r2SCAN+rVV10 with HSE06 band edges run on P63/mmc Cd(10-10) on C2/c Ba2ZnO3(001) (remark: this method failed a lab check: a barrier's change between two metals on one substrate) finished: electron barrier = 1.68 eV, hole barrier = 2.79 eV